Formula & Space group & Case & Theory & Remark & Result \\
\hline
HgTe & No. 154 & n-type conduction & HSE06 with spin–orbit coupling & - & (S²σ/τ)_max at T = 300 K subject to abs(S) ≥ 100 μV/K 11 ×10¹⁰ W/(m K² s) \\
SrSiTeO6 & P312 & at 600 K & r²SCAN & - & median velocity of phonons carrying heat along the best-conducting direction 2.6 km/s; κ-weighted median phonon lifetime for transport along the most conductive direction 4.9 ps \\
V$_{2}$MnCs$_{2}$O$_{6}$Br$_{2}$ & No. 35 & - & r2SCAN+U & - & linear strain along a (%) per 1% increase in volume 0.12; Δb/b (%) per 1% ΔV/V -0.17; axial strain ε$_{c}$ (%) at a volume strain of 1% 1.05 \\
Cu2SO4 & Fddd & electrons & r2SCAN with spin–orbit coupling & - & Seebeck coefficient (1e+18 cm⁻³ doping, 300 K) -482 μV/K; Seebeck coefficient (1e+19 cm⁻³ doping, 300 K) -287 μV/K; Seebeck coefficient (1e+20 cm⁻³ doping, 300 K) -116 μV/K; Seebeck coefficient (1e+21 cm⁻³ doping, 300 K) -29 μV/K \\
RuNiBaO$_{6}$ & No. 5 & - & r2SCAN+U & - & net spin moment 0.0 Bohr magnetons per atom \\
InPSe₃S & P1 & at 600 K & r2SCAN+rVV10 & - & 50% thermal conductivity accumulation frequency at 100 nm grain size 34 1/cm; 90% thermal conductivity accumulation frequency at 100 nm grain size 61 1/cm \\
Ca$_{2}$Ba$_{2}$P$_{2}$O & No. 139 & n-type conduction & r2SCAN with spin–orbit coupling & The undoped crystal's own electrons and holes change the coefficient by 10 μV/K or more up to 10¹⁸ per cm³ at 900 K, and the second set's often at heavier doping and lower temperature too. Those values hang on the gap, and on giving electrons and holes the same relaxation time. r2SCAN usually makes a gap too narrow. HSE06 gives these bands a gap of 1.09 eV & Seebeck coefficient (1e+18 cm⁻³ doping, 900 K) -408 μV/K; Seebeck coefficient (1e+19 cm⁻³ doping, 900 K) -319 μV/K; Seebeck coefficient (1e+20 cm⁻³ doping, 900 K) -147 μV/K \\
Cu$_{3}$Gd$_{3}$Sb$_{4}$ & No. 220 & - & r²SCAN & - & arithmetic mean of the phonon frequencies 123 1/cm; Debye temp. (from avg. phonon frequency) 236 K; widest phononic band gap 7 1/cm; zero-point energy 22.8 meV/atom; isochoric specific heat capacity (298 K) 0.210 J/g·K \\
Ag$_{3}$LiO$_{2}$ & No. 72 & n-type conduction & HSE06 with spin–orbit coupling & - & Seebeck coefficient (1e+18 cm⁻³ doping, 900 K) -645 μV/K; Seebeck coefficient (1e+19 cm⁻³ doping, 900 K) -447 μV/K; Seebeck coefficient (1e+20 cm⁻³ doping, 900 K) -253 μV/K; Seebeck coefficient (1e+21 cm⁻³ doping, 900 K) -100 μV/K \\
Ba2Sb2O5 & P21/c & - & r²SCAN & - & average vibrational frequency of the barium atoms 97 1/cm; average vibrational frequency of the antimony atoms 162 1/cm; average vibrational frequency of the oxygen atoms 341 1/cm \\
Pb$_{2}$O$_{3}$ & No. 148 & - & r2SCAN+rVV10 & - & one-dimensional rms displacement of Pb atoms at 298 K 0.097 Å; one-dimensional rms displacement of O atoms at 298 K 0.118 Å \\
La$_{3}$NSe$_{3}$ & No. 62 & - & r2SCAN and r2SCAN+rVV10 & - & static dielectric constant κ 19 \\
HfP2S8 & P-4n2 & - & r2SCAN+rVV10 & - & average vibrational frequency of the hafnium atoms 127 1/cm; average vibrational frequency of the phosphorus atoms 403 1/cm; average vibrational frequency of the sulfur atoms 253 1/cm \\
Ti$_{4}$As$_{3}$ & No. 220 & - & r²SCAN & - & room-temperature resistivity 120 μΩ·cm \\
RuAg$_{2}$SrF$_{8}$ & No. 10 & - & r²SCAN & - & average vibrational frequency of the silver atoms 85 1/cm; average vibrational frequency of the strontium atoms 125 1/cm; average vibrational frequency of the ruthenium atoms 266 1/cm; average vibrational frequency of the fluorine atoms 281 1/cm \\
MgSiAsP & No. 9 & - & r²SCAN & - & fixed-lattice el-ph contribution to dE_g/dT at 300 K -0.30 meV/K; band gap ZPR at fixed lattice parameters -73 meV; explicit electron-phonon contribution to the E$_{g}$ shift at 300 K (zero-point plus thermal) -131 meV \\